Simulation summary

Task: estimate the rev-vdW-DF2 result for an adlayer of CH3O on Si-terminated CoSi2(111) (1.12 nm² cell) (remark: the surface itself rearranges; at best metastable in rev-vdW-DF2; may be far too high, as forms that rebuild the surface were set aside).
Answer: work function (13.5 per nm²) 2.63 eV and mean Bader charge per adsorbate (13.5 per nm²) -0.79 e

Q: What does r2SCAN+rVV10 give for initially bare Cu(100), after adsorbing 15.8 N per nm² (1.01 nm² cell) (remark: a rebuilt layer, which a real surface needn't reach; this method missed its lab check on level shifts)?
A: The work function is 4.87 eV and the change in work function from the unmodified surface is 0.27 eV.

Q: What does rev-vdW-DF2 give for an adlayer of NH2 on Al-terminated RuAl(100) (1.07 nm² cell)?
A: The work function (7.4 per nm²) is 3.01 eV, the mean Bader charge per adsorbate (7.4 per nm²) is -0.85 e, the work function (12.1 per nm²) is 3.04 eV, the mean Bader charge per adsorbate (12.1 per nm²) is -0.84 e, the work function (14.9 per nm²) is 2.92 eV and the mean Bader charge per adsorbate (14.9 per nm²) is -0.80 e.

Q: What does PBEsol on rescaled r2SCAN geometries give for a substrate-free layer, 2.16 nm thick, parallel to the (0001) plane of TaN (space group P-6m2) (15-atomic-layer slab with two Ta-terminated surfaces) (remark: this method missed its lab check on elements' work functions)?
A: The work function is 5.17 eV.

Task: estimate the RPBE//r2SCAN+rVV10 result for initially unpassivated silver (111) surface with chlorine adsorbed to an areal density of 1.2 atoms/nm² (surface area of 0.86 nm² per cell) (remark: r2SCAN+rVV10 missed its lab check on level shifts).
Answer: work function 4.64 eV and change in work function from the unmodified surface 0.38 eV

Task: estimate the r2SCAN+rVV10 result for Ru(0001), with a quarter layer of O in hcp hollows (2×2), after adsorbing 15.9 Cl per nm² (1.01 nm² cell) (remark: a rebuilt layer, which a real surface needn't reach; this method missed its lab check on level shifts).
Answer: work function 6.03 eV and change in work function from the unmodified surface 0.74 eV

Task: estimate the r2SCAN+rVV10 result for pseudomorphic Ir on bare WC(0001), ending in W (3 monolayers).
Answer: work function 5.45 eV, shortest distance from the first layer to substrate W 2.69 Å, Bader charge per atom of the first layer -0.44 e, magnitude of the top layer's Hirshfeld spin moment per atom 0.00 μB and top layer's d-band centre relative to the Fermi level -1.98 eV

Q: What does RPBE on rescaled r2SCAN geometries give for a substrate-free layer, 0.94 nm thick, parallel to the (110) plane of Nb (space group Im-3m) (4 monolayers) (remark: this method missed its lab check on elements' work functions)?
A: The work function is 4.37 eV.

Task: estimate the PBEsol on rescaled r2SCAN geometries result for a substrate-free layer, 1.98 nm thick, parallel to the (111) plane of TiSi₂ (space group Fddd) (a < b < c setting, 32 atomic planes, Si-terminated top and bottom, as-cut spacing of 0.28 Å to the next Si plane) (remark: this method missed its lab check on elements' work functions; partly reconstructed from the ideal cut).
Answer: work function 4.99 eV

Task: estimate the PBEsol result for a freestanding 0.98-nm-diameter nanowire oriented along the [110] direction of Pt (space group Fm-3m) (14 atoms/cell) (remark: this method missed its lab check on elements' work functions).
Answer: work function 5.59 eV

Q: What does RPBE on rescaled r2SCAN geometries give for a free-standing 1.15 nm thick (111) film of Ta (space group Im-3m) (12 atomic layers) (remark: this method missed its lab check on elements' work functions)?
A: The work function is 3.72 eV.

Q: What does rev-vdW-DF2 give for the PF₃ overlayer on tetragonal MoSi₂(110) (mixed Mo/Si termination) (in-plane cell area 1.25 nm²)?
A: The work function (5.6 per nm²) is 5.70 eV and the mean Bader charge per adsorbate (5.6 per nm²) is -0.16 e.

Q: What does rev-vdW-DF2 give for an adsorbed CH3C5H4 layer on rhodium (211) (in-plane cell area 1.78 nm²)?
A: The work function (2.2 per nm²) is 3.84 eV, the mean Bader charge per adsorbate (2.2 per nm²) is -0.24 e, the work function (2.8 per nm²) is 3.75 eV, the mean Bader charge per adsorbate (2.8 per nm²) is -0.26 e, the work function (3.4 per nm²) is 3.56 eV and the mean Bader charge per adsorbate (3.4 per nm²) is -0.30 e.

Q: What does rev-vdW-DF2 give for the OH adlayer on the Si-terminated ZrSi₂(021) surface (c < a < b) (in-plane cell area 0.92 nm²) (remark: the surface itself rearranges; may be far too high, as forms that rebuild the surface were set aside)?
A: The work function (15.3 per nm²) is 3.15 eV, the mean Bader charge per adsorbate (15.3 per nm²) is -0.81 e, the work function (19.7 per nm²) is 3.71 eV and the mean Bader charge per adsorbate (19.7 per nm²) is -0.81 e.

Q: What does rev-vdW-DF2 give for an adlayer of ScCp on Sc/Si-terminated ScSi(010) (axes c < a < b) (in-plane cell area 1.16 nm²) (remark: lies above a mixture of thinner and denser layers in rev-vdW-DF2)?
A: The work function (1.7 per nm²) is 3.03 eV and the work function (2.6 per nm²) is 3.02 eV.

Task: estimate the rev-vdW-DF2 result for a N(CH₃)₂ adlayer on the Si-terminated PtSi(011) surface (axes b < a < c) (in-plane cell area 1.58 nm²).
Answer: work function (5.1 per nm²) 3.54 eV and mean Bader charge per adsorbate (5.1 per nm²) -0.73 e

Q: What does rev-vdW-DF2 give for C-covered NiSi₂(111) surface with Si termination (atomic C adlayer) (in-plane cell area 1.15 nm²) (remark: the surface itself rearranges)?
A: The work function (8.7 per nm²) is 4.78 eV, the mean Bader charge per adsorbate (8.7 per nm²) is -2.22 e, the work function (9.5 per nm²) is 4.40 eV, the mean Bader charge per adsorbate (9.5 per nm²) is -2.28 e, the work function (10.4 per nm²) is 4.54 eV and the mean Bader charge per adsorbate (10.4 per nm²) is -2.19 e.

Q: What does PBEsol on rescaled r2SCAN geometries give for a freestanding 0.62-nm-diameter nanowire oriented along the [001] direction of RhSi (space group Pnma) (14 atoms per unit cell, composition Rh₇Si₇) (remark: this method missed its lab check on elements' work functions)?
A: The work function is 4.46 eV.

Q: What does rev-vdW-DF2 give for an adlayer of OH on Ni/Si-terminated NiSi(111) (1.16 nm² cell)?
A: The work function (6.9 per nm²) is 4.97 eV, the mean Bader charge per adsorbate (6.9 per nm²) is -0.80 e, the work function (8.6 per nm²) is 5.24 eV, the mean Bader charge per adsorbate (8.6 per nm²) is -0.79 e, the work function (10.4 per nm²) is 5.28 eV and the mean Bader charge per adsorbate (10.4 per nm²) is -0.79 e.

Task: estimate the RPBE on rescaled r2SCAN geometries result for a free-standing 0.63 nm diameter [001] nanowire of WSi2 (space group I4/mmm) (18 atoms per repeat, as W6Si12) (remark: this method missed its lab check on elements' work functions).
Answer: work function 4.46 eV

Q: What does rev-vdW-DF2 give for OH adlayer on the Al-terminated Al₃Ti (110) facet (in-plane cell area 1.4 nm²) (remark: the surface itself rearranges)?
A: The work function (10.7 per nm²) is 3.06 eV, the mean Bader charge per adsorbate (10.7 per nm²) is -0.91 e, the work function (12.9 per nm²) is 2.88 eV, the mean Bader charge per adsorbate (12.9 per nm²) is -0.90 e, the work function (15.0 per nm²) is 2.56 eV and the mean Bader charge per adsorbate (15.0 per nm²) is -0.90 e.

Task: estimate the rev-vdW-DF2 result for an adlayer of atomic F on Mo(111) (1.2 nm² cell) (remark: the surface itself rearranges; at best metastable in rev-vdW-DF2; may be far too high, as forms that rebuild the surface were set aside).
Answer: work function (21.6 per nm²) 7.27 eV and mean Bader charge per adsorbate (21.6 per nm²) -0.62 e

Task: estimate the PBEsol on rescaled r2SCAN geometries result for a substrate-free layer, 3.04 nm thick, parallel to the (110) plane of NiAl (space group Pm-3m) (thickness: 15 atomic layers, adsorbate: O (ordered, top side only), coverage: 8.6 atoms/nm²) (remark: this method missed its lab check on elements' work functions).
Answer: work function (mean of the top and bottom faces) 5.24 eV

Q: What does rev-vdW-DF2 give for Al-terminated γ-TiAl(110) bearing a C₆H₆ adlayer (in-plane cell area 1.37 nm²)?
A: The work function (2.9 per nm²) is 3.87 eV and the mean Bader charge per adsorbate (2.9 per nm²) is -0.05 e.

Task: estimate the PBEsol on rescaled r2SCAN geometries result for a freestanding 0.42-nm-diameter nanowire oriented along the [111] direction of PtAl (space group P2₁3) (8 atoms per unit cell, composition Al₄Pt₄) (remark: this method missed its lab check on elements' work functions; partly reconstructed from the ideal cut; counted from a Fermi level inside its gap).
Answer: work function 4.19 eV

Q: What does PBEsol on rescaled r2SCAN geometries give for a substrate-free layer, 1.09 nm thick, parallel to the (110) plane of Ir (space group Fm-3m) (thickness: 8 atomic layers, adsorbate: H (ordered, top side only), coverage: 9.5 atoms/nm²) (remark: this method missed its lab check on elements' work functions)?
A: The work function (mean of the top and bottom faces) is 5.27 eV.

Q: What does rev-vdW-DF2 give for adsorbed layer of I atoms on Al/Sc-terminated Al₃Sc(111) (in-plane cell area 1.16 nm²)?
A: The work function (3.4 per nm²) is 4.58 eV, the mean Bader charge per adsorbate (3.4 per nm²) is -0.63 e, the work function (4.3 per nm²) is 4.55 eV, the mean Bader charge per adsorbate (4.3 per nm²) is -0.63 e, the work function (5.2 per nm²) is 4.58 eV and the mean Bader charge per adsorbate (5.2 per nm²) is -0.63 e.

Q: What does r2SCAN+rVV10 give for pseudomorphic Nb on Rh(110) (1 monolayer) (remark: the slab's magnetism may be an artefact)?
A: The work function is 3.92 eV, the shortest distance from the first layer to substrate Rh is 2.65 Å, the Bader charge per atom of the first layer is 0.83 e, the magnitude of the top layer's Hirshfeld spin moment per atom is 0.69 μB and the top layer's d-band centre relative to the Fermi level is 0.36 eV.

Q: What does rev-vdW-DF2 give for an EtCp adlayer on Al/Co-terminated CoAl(110) (in-plane cell area 1.6 nm²)?
A: The work function (2.5 per nm²) is 3.68 eV, the mean Bader charge per adsorbate (2.5 per nm²) is -0.94 e, the work function (4.4 per nm²) is 3.81 eV and the mean Bader charge per adsorbate (4.4 per nm²) is -0.81 e.

Task: estimate the r2SCAN+rVV10 result for an Hf(0001) substrate with a pseudomorphic Au coating (1 monolayer) (remark: the slab's magnetism may be an artefact).
Answer: work function 3.60 eV, shortest distance from the first layer to substrate Hf 2.80 Å, magnitude of the top layer's Hirshfeld spin moment per atom 0.00 μB and top layer's d-band centre relative to the Fermi level -4.65 eV

Q: What does r2SCAN+rVV10 give for pseudomorphic Fe on fcc Co(100) (3 monolayers)?
A: The work function is 4.90 eV, the shortest distance from the first layer to substrate Co is 2.56 Å, the Bader charge per atom of the first layer is 0.10 e, the magnitude of the top layer's Hirshfeld spin moment per atom is 2.93 μB and the top layer's d-band centre relative to the Fermi level is -1.11 eV.

Q: What does RPBE on rescaled r2SCAN geometries give for a substrate-free layer, 1.24 nm thick, parallel to the (110) plane of CoSi (space group P2₁3) (24 atomic planes, top and bottom surfaces Si-terminated, each truncated 0.58 Å outside the adjacent Co/Si plane) (remark: this method missed its lab check on elements' work functions)?
A: The work function is 4.90 eV.